DFT results

Within SCAN+rVV10, SnBaLiNaO4 (space group I-4) is found to have a me* of 0.43 mₑ. Within r²SCAN, CdSiN2 (space group R-3m) is found to have a ρ_calc of 4.526 g/cm³, an average distance from each atom to its closest neighbor of 1.794 Å, a unit-cell parameter a of 3.585 Å, a unit-cell edge length c of 16.67 Å and a mean distance between the silicon site and the 2 closest atoms of 1.598 Å. Within r²SCAN, SnHgCuAgS4 (space group I-4) (+1.5% (100) biaxial strain, out-of-plane dimension fixed) (remark: without LO-TO splitting) is found to have a highest Γ-point phonon frequency of 321 cm⁻¹. Within DFT-LDA, Ge5Si3 (space group Cm) is found to have a calculated VBM–CBM gap of 0.4 eV. TiNb2SiC4 (space group P3m1) (uniaxially strained by +2.4% along [11-20], zero transverse strain) was studied in DFT-LDA, where its mean density of states in a window of roughly ±0.2 eV centred on EF equals 0.460 states/eV per atom. K3Rb3TeS2Se3 (space group R3) was studied in HISS, where its calculated VBM–CBM gap equals 2.2 eV. HfZrSn (space group P4/nmm) was studied in HSEsol, where its mean density of states in a window of roughly ±0.2 eV centred on EF equals 0.590 states/eV per atom. B20 AlPt (space group P213) (uniaxially strained by +1.2% along [111]) was studied in HSE, where its minimum optical phonon frequency ω_min at the Γ point (imaginary modes negative) equals 94.39 cm⁻¹. Within SOGGA, MgScTiCSn (space group Pmmm) (+0.75% uniaxial strain along [010]) is found to have a cell volume per atom of 16 Å3/atom. Within r²SCAN, ZnCd2PbSe4 (space group Pm) (+1.2% (001) biaxial strain) is found to have an E_strained − E_unstrained of 1.316 meV/atom and a mean in-plane stress (negative in compression) of 0.596 GPa. Within GGA-PBEsol, TaLa2NaSO5 (space group Pc) is found to have an εs of 19. Within PET-MAD-S 1.6 (machine-learned potential), Zn4Be4S5Se3 (space group P3m1) (remark: without LO-TO splitting) is found to have a highest Γ-point phonon frequency of 638 cm⁻¹. Ga3CoY2 (space group Cm) (fixed Y2CoSn3 cell) was studied in GGA-PBEsol, where its mean density of states in a window of roughly ±0.2 eV centred on EF equals 0.847 states/eV per atom, its orientationally averaged unscreened plasma frequency equals 3.021 eV and its directionally averaged resistivity–mean free path product equals 17.06 10⁻¹⁶ Ω m². CuLaSb (space group P63/mmc) was studied in HSE, where its cell volume per atom equals 25 Å3/atom. Within GGA-PBEsol, GaInZnSe2STe (space group P1) is found to have a calculated VBM–CBM gap of 1.1 eV. Within BEEF-vdW, Ca3SrS4 (space group P4/mmm) (uniaxially strained by +0.75% along [110]) (remark: without LO-TO splitting) is found to have a highest Γ-point phonon frequency of 282 cm⁻¹. Within GGA-PBEsol, MoRbSeO6 (space group P312) is found to have a cell volume per atom of 16 Å3/atom. BiLuO4 (space group P2/c) was studied in GGA-PBEsol, where its cell volume per atom equals 13 Å3/atom. Cs3SeO4F (space group P-43m) (fixed Cs3TeO4F cell) was studied in GGA-PBEsol (remark: doubtful: two programs disagree under PBEsol; without LO-TO splitting), where its highest Γ-point phonon frequency equals 806 cm⁻¹. Within PET-OMat-S (machine-learned potential), ZnYCdCa (space group P4mm) is found to have a minimum optical phonon frequency ω_min at the Γ point (imaginary modes negative) of 92.80 cm⁻¹. Sc2InGaO6 (space group P-3m1) (-1% uniaxial strain along [0001]) was studied in RS-DDH, where its calculated direct gap Eg,dir equals 4.128 eV. Within HSEsol, GaPd2Mn (space group Fm-3m) is found to have a magnetic moment of 1.1 Bohr magnetons per atom. Tl3La3S3TeSe2 (space group Cm) was studied in r²SCAN, where its me* equals 0.93 mₑ. Within PET-OMat-S (machine-learned potential), VW2TaP4 (space group P-6m2) is found to have a minimum optical phonon frequency ω_min at the Γ point (imaginary modes negative) of 93.60 cm⁻¹.